Calculated properties

- diamond cubic Si in Fd-3m, S on Si's site, neutral, 1e20 defects/cm³: PBEsol (partly with r²SCAN force constants) + T-matrix and Boltzmann transport (remark: the same calculation in r2SCAN missed its lab check; rough, as its electronic state depends on the k-points; the force constants are rough; sensitive to a small gap between the defect's levels) lattice thermal conductivity at 300 K (with only the defect's mass change) 130 W/(m K), lattice thermal conductivity at 300 K (with only the defect's force-constant change) 56.3 W/(m K)
- clean (1̄11)-oriented monoclinic ZrO₂ surface, Cl atom (bonded to Si; 1.9 Å above the adsorbate-free surface's top heavy atom) of intact adsorbed SiCl4, surface concentration Γ = 0.75 nm⁻²: HSE06 ΔSCF on r²SCAN+rVV10 geometries (remark: its lab check passed, but had no case like this; at best metastable, as a reacted form is lower) core-level Cl 2p3/2 binding energy (from the vacuum level of the adsorbate-free surface, calibrated to one measured line) 204.08 eV
- pre-reactive complex in the gas-phase reaction of InCl₃ with (CH₃)₃CNH₂ forming In((CH₃)₃CNH)Cl₂ and HCl, calculated as a singlet: ωB97X-D3(BJ) entropy at 298 K and 1 bar relative to the separated reactants -160.5 J/(mol K), total Hirshfeld charge on the first reactant's atoms -0.32 e
- prereaction complex for the ligand exchange TaH(CH₃)₂Cl₂(g) + AlH₃(g) → TaH₂(CH₃)Cl₂(g) + AlH₂(CH₃)(g), calculated as a singlet: r²SCAN-D4//ωB97X-D3(BJ) (remark: not checked against measurements) enthalpy at 298 K relative to the separated reactants -113.7 kJ/mol
- InN(0001̄)-(2×2)-In_ad, clean surface, reaction NH3(g) → NH2* + H* (dissociative adsorption; NH2 goes to the In adatom and H to the N rest atom) at an adatom and the nearest rest atom (bare In and bare N), 1.30 nm² surface cell: RPBE//r²SCAN+rVV10 (remark: r2SCAN+rVV10 missed its lab check on barriers) activation barrier (from the adsorbed state) 0.17 eV, transition-state energy (relative to the separated reactants) -0.44 eV, reverse barrier 1.56 eV
- rocksalt PbSe, substitutional Sr impurity at the Pb site, Δμ_i = 0 for all elements, relative to the elemental phases: hybrid DFT (HSE06) (remark: not checked against measurements) formation energy with Fermi level in mid gap -3.24 eV, most stable charge with Fermi level in mid gap 0.00 e, formation energy with Fermi level at valence band top (charge 0) -3.24 eV
- reaction Ru(dmbd)(CO)3* → Ru(CO)3* + dmbd* on Al-terminated RuAl(100) precovered with 22.3 Ru per nm², 1.61 nm² cell, dmbd: 2,3-dimethylbutadiene: harmonic transition-state theory on rev-vdW-DF2 (remark: this method missed its lab check on clean surfaces' barriers; the surface itself rearranges; the layer rearranges into a higher form than its reference, and a lower one may exist; the search may have missed a lower arrangement of the layer; no saddle was found on the path; may be too fast, as any rise to the separated fragments isn't counted) log10 of the reaction probability per collision from the gas (300 °C) 0.0
- Ru(0001) (clean surface), C atom (bonded to H and 2 C, and to Ru of the surface; C-C 1.43 to 1.46 Å, C-surface Ru 2.22 Å) of intact adsorbed Ru(acac)3, surface concentration Γ = 0.63 nm⁻²: r²SCAN ΔSCF on r²SCAN+rVV10 geometries (remark: not checked against measurements; partly dissociated, with a bond stretched by over 18%) core-level C 1s binding-energy shift (relative to C bonded to 4 H in gaseous CH4, after adding the adsorbate-free surface's work function) -1.78 eV, initial-state part of the C 1s shift (relative to C bonded to 4 H in gaseous CH4, after adding the adsorbate-free surface's work function) 2.18 eV, final-state (screening) part of the C 1s shift (relative to C bonded to 4 H in gaseous CH4, after adding the adsorbate-free surface's work function) -3.96 eV
- gas-phase reaction Mg(OAc)2 → Mg(OAc) + OAc: PBE0-D3(BJ) (remark: not checked against measurements) reaction entropy at 298 K and 1 bar 182 J/(mol K)
- SiO₂(101) (α-cristobalite, 4.9 single silanols/nm²), band of the bend of OH bonded to Si (mixed with the Si-O stretch of OH bonded to Si; motion of the slab's own bonds; the 2nd highest in wavenumber of 3 such; one mode per cell) at the reacting site after the step Hf-O-H* + ZnEt2 → Hf-O-ZnEt* + C2H6 (earlier: HfCl4 binds at O-H and loses Cl as HCl, then H2O replaces the grafted group's Cl with OH, releasing HCl (three times)), cell area 1.6 nm²: r²SCAN+rVV10 (remark: such values missed their lab check in r2SCAN+rVV10; the product may have lower forms) harmonic wavenumber 1000 cm-1
- Ru2Al3 in I4/mmm, Os2Al3-type structure, in tension along [110], other stresses relaxed: DFT (r2SCAN) (remark: past the first instability in r2SCAN) lowest phonon frequency (over a small supercell's wavevectors without the translations, negative if imaginary, at 10% tensile strain) -0.40 THz, lowest phonon frequency (over a small supercell's wavevectors without the translations, negative if imaginary, at 12.5% tensile strain) -1.05 THz, lowest phonon frequency (over a small supercell's wavevectors without the translations, negative if imaginary, at 20% tensile strain) -3.65 THz
- OsSi in Pm-3m, free-standing 3.95 nm thick (110) film, 19 atomic layers, 300 K, current along [001]: PBEsol + non-self-consistent spin-orbit coupling on rescaled r²SCAN geometries (remark: not checked against measurements) ballistic conductance per width 19.8 G₀/nm, ballistic conductance per cross-sectional area 0.388 ×10¹⁵ S/m², ratio to the bulk's ballistic conductance per area 1.09, ratio to the bulk's conductivity (at the same constant relaxation time) 0.752
- gas-phase oxidative-addition pathway from W(CO)₅ + HF to WHF(CO)₅: ωB97X-D3(BJ) (remark: the path may end in a higher isomer of the product) Hirshfeld charge on the W in the product 0.13 e
- β-Si₃N₄(0001) with surface group densities of 6.0 nm⁻² for NH₂ and 6.0 nm⁻² for NH, etch step (*N)2(*NH)SiCl + HF(g) → (*N)2SiClF···*NH2 (HF adding across the Si-N back bond (to *NH)), 1.50 nm² surface cell: HSE06-D3(BJ)//r²SCAN+rVV10 with a CCSD(T) cluster correction (remark: r2SCAN+rVV10 missed its lab check on barriers; a higher saddle may lie on the way) activation barrier (from the adsorbed state) 1.83 eV
- amorphous indium-gallium oxide (1:2 In:Ga), In atom (bonded to 6 O; 3.69 Å from the defect) at interstitial H (charge -1; as H on metal; nearest metals Ga at 1.6 Å, In at 1.9 Å, Ga at 2.9 Å, Ga at 3.3 Å and In at 3.6 Å): HSE06 on r²SCAN geometries (remark: such values missed their lab check, which had only other elements; a learned potential made the glass; usually not the lowest form at this charge) quadrupole coupling C_Q of ¹¹⁵In 109 MHz
- Al(CH₃)₃ on Cl-precovered Mo(110) (8.0 Cl/nm²), surface cell area 1.12 nm²: rev-vdW-DF2 (remark: a rough estimate, and no saddle; the path's top lies elsewhere) energy to press the molecule through the layer, relative to the gas 0.31 eV
- corundum (Al₂O₃), Y-C pair (Y_Al–C_O), most stable geometry for each charge state: DD-r²SCAN (remark: the supercell may bias an open shell's anisotropy; not checked against measurements) lowest principal value of the elastic dipole (positive if it expands the crystal) (charge -1, Fermi level at the valence band top) 21.4 eV, middle principal value of the elastic dipole (positive if it expands the crystal) (charge -1, Fermi level at the valence band top) 40.0 eV, highest principal value of the elastic dipole (positive if it expands the crystal) (charge -1, Fermi level at the valence band top) 43.5 eV
- subsurface Cl interstitial in CoSi(100) (Co/Si termination), Cl in its lowest-energy position at 2.15–4.3 Å depth, 1.3 atoms nm⁻²: BEEF-vdW on rescaled rev-vdW-DF2 geometries (remark: the same calculation in rev-vdW-DF2 missed its lab check on pure metals; metastable, as a structure with a displaced host atom lies over 1 eV lower) energy relative to Cl on the surface 9.82 eV
- aminated monoclinic HfO2(001), with 3.8 bridging NH2 and 3.8 bridging OH per nm², then modified (added HF: 5.7 per nm²), recoil ejection of NH3 from the surface, kick along the outward normal to the group NH3 as a whole, which has no covalent bonds to the surface and whose N lies 0.73 Å below the highest atom, 1.06 nm² cell at 0 K: PBEsol on r²SCAN geometries (remark: not checked against measurements) frozen-atom removal energy (to take neutral NH3 far away with every atom frozen) 0.75 eV
- polar orthorhombic (space group No. 29) ZrO₂ co-substituted with Y (3.12% of cation sites) and Gd (3.12% of cation sites) plus compensating O-site vacancies (1.56% of O sites), unstressed, disorder represented by a single Zr₃₀YGdO₆₃ quasirandom cell: r²SCAN+rVV10 (remark: not checked against measurements) lattice constant a 5.284 Å, lattice constant b 5.077 Å, lattice constant c 5.112 Å
- transition state of phosphorus in-diffusion at the Co–Si-terminated CoSi₂(110) surface, phosphorus coverage 1.2 nm⁻², connecting the most favorable sites at most 2.15 Å and 2.15–4.3 Å beneath the surface: rev-vdW-DF2 (remark: the saddle leads to a state with a displaced host atom) vibrational frequency of P in the fixed host (lower of two modes across the path) 308 cm⁻¹, vibrational frequency of P in the fixed host (higher of two modes across the path) 351 cm⁻¹
- reaction of [Sn(C₂H₉N₂)(OH)(H₂O)₃]²⁺ with C₂H₈N₂ in water to give [Sn(C₂H₈N₂)(C₂H₉N₂)(OH)]²⁺ and 3 H₂O, ligand, in any protonation state: ethylenediamine: DLPNO-CCSD(T)/CBS//B3LYP-D4 plus ωB97M-V/SMD solvation with no outer waters (remark: the same calculation in ωB97M-V/SMD missed its lab check; the method's mean absolute error on like measurements is 9.5 log units) log10 of the binding constant at 25 °C 12.6
- gaseous TiCl3(NHMe), name: trichloro(methylamido)titanium: binary-encounter-Bethe (BEB) theory on G0W0 levels//ωB97X-D3(BJ) (remark: not checked against measurements) peak total electron-impact ionization cross section 19.1 Å², electron energy at the peak of the ionization cross section 72 eV
- wurtzite GaN with Sr on 4.17% of the cation sites and Si on 4.17% of the cation sites, stress-free, one quasi-random Ga44Sr2Si2N48 cell, lowest unconstrained path found for polarization reversal in 48 formula units: r²SCAN+rVV10 volume per cation site (at the transition state) 23.61 Å³, c/a ratio (at the transition state) 1.652, theoretical band gap (at the transition state) 1.66 eV
- N vacancy with added 2 H near the interface of pseudomorphic Al0.25Ga0.75N on GaN(0001), 1.0 Å into the Al0.25Ga0.75N from interface 1, the Ga face, (0001), of GaN against Al0.25Ga0.75N: hybrid DFT (HSE06) (remark: one site in one model; this method missed its lab check) isotropic Ga-69 hyperfine coupling of the atom with the most spin (charge state 0) 1051.0 MHz
- wurtzite AlN, Ga-B pair (Ga_Al–B_Al), charge +1, spin 1/2, about C1 symmetry, nucleus: Al with 4 N at 1.86 to 1.88 Å, 1.88 Å from the atom with the most spin, the lower in isotropic coupling's size of 2 such: hybrid DFT (HSE06) (remark: the sign means little, as η is near 1) quadrupole coupling eQVzz/h of ²⁷Al 3.40 MHz, field-gradient asymmetry η 0.98
- shorted capacitor of monoclinic (P21/c) ZrO2 (001) between Ni(001) electrodes, 8 cation planes, same lattice as the polar phase, twofold axis a lying along the polar phase's long axis, fcc Ni electrodes strained onto the film, abrupt monodomain: r²SCAN+rVV10 (remark: not checked against measurements) out-of-plane electric field in the film (magnitude) 0.1 MV/cm
- zincblende GaP, Zn-Cd pair (Zn_Ga–Cd_Ga), most stable geometry for each charge state: hybrid DFT (HSE06) (remark: not checked against measurements) transition level above the valence band top at a hydrostatic volume change of -1.5% (0/-1) 0.066 eV, transition level above the valence band top at a hydrostatic volume change of +1.5% (0/-1) 0.058 eV, transition level above the valence band top at -2% biaxial strain in the (001) plane in the most favourable orientation (0/-1) 0.057 eV, transition level above the valence band top at -1% strain under uniaxial stress along [110] in the most favourable orientation (0/-1) 0.054 eV, transition level above the valence band top at +1% strain under uniaxial stress along [110] in the most favourable orientation (0/-1) 0.047 eV
- TiCo in Pm3̄m, carbon trapped by the cobalt vacancy, relative to the vacancy-free host, C adjacent to 2 Co and 4 Ti, CH₄ as C source and H₂ as by-product, pure Co as reservoir for the removed Co: r²SCAN+rVV10 on rescaled r²SCAN geometries (remark: not checked against measurements; run without spin, though r2SCAN and PBEsol would make the crystal ferromagnetic; a site further from the vacancy may bind it more) solution energy (without zero-point energy) 0.99 eV, solution energy (with zero-point energy from r2SCAN) 0.44 eV
- a shorted capacitor of polar (Pca21) ZrO2 (001) between Ti-ended TiN(111) electrodes, 8 cation planes thick, rock-salt TiN strained to fit the film, abrupt single-domain model, polarization counted from cubic fluorite, with 1 O removed for each outermost cation at its top interface, polarized away from the top interface: r²SCAN+rVV10 (remark: not checked against measurements) out-of-plane strain in the film's middle (relative to the bulk at the same in-plane lattice) 0.2 %, mean out-of-plane polar cation-anion offset in the bulk 0.29 Å
- zinc blende Zn0.67Mg0.33O with Sr on 4.17% of the cation sites, stress-free, one quasi-random Zn30Mg16Sr2O48 cell: DFT (LDA) (remark: not checked against measurements) lattice constant a 4.532 Å
- α-GaN, F-In pair (Fᵢ–In_Ga), charge 0, spin 1/2, about C1 symmetry, nucleus: N with 3 Ga at 1.90 to 1.99 Å and 1 F at 2.19 Å, with the most spin: hybrid DFT (HSE06) (remark: this charge is never the stable one) isotropic ¹⁴N hyperfine coupling a 32.9 MHz, axial ¹⁴N hyperfine coupling b (A∥ = a + 2b) 39.9 MHz, quadrupole coupling eQVzz/h of ¹⁴N 4.19 MHz, field-gradient asymmetry η 0.21, net spin on the atom (in its Voronoi cell) 0.843 electrons, net s spin on the atom (in its PAW sphere) 0.022 electrons